crystal; symmetry; theory; remark; highest zone-center phonon [cm-1]
SnGe7C2; I-4m2, no. 119; DFT (PBEsol); without LO-TO splitting; 494
SrPt2Zn4; P42/mnm, no. 136; SevenNet-l3i5 (machine-learned potential); without LO-TO splitting; 182
Ni7Cu2; P-62m, no. 189; MACE-MPA-0 (machine-learned potential); without LO-TO splitting; 276
Mg4VO5; I4/m; DFT (PBEsol); "not the ground state; without LO-TO splitting"; 538
PtAg2Cu3; Pmmm; DFT (PBEsol); without LO-TO splitting; 218
CaInF6; Fm-3m, no. 225; PET-MAD-S 1.6 (machine-learned potential); without LO-TO splitting; 540
In5N3As2; R-3m; PET-OMat-S (machine-learned potential); without LO-TO splitting; 397
Zr6N5O; C2/m, no. 12; MACE-MPA-0 (machine-learned potential); without LO-TO splitting; 523
Ti2N; P-31m, no. 162; DFT (PBEsol); without LO-TO splitting; 605
Ag3AsS4; I-42m, no. 121; PET-OMat-S+D3(BJ) (machine-learned potential); without LO-TO splitting; 352
AgCuGa4; P4/mmm; MACE-MPA-0 (machine-learned potential); without LO-TO splitting; 182
TiNb2As; I-4, no. 82; SevenNet-l3i5 (machine-learned potential); without LO-TO splitting; 261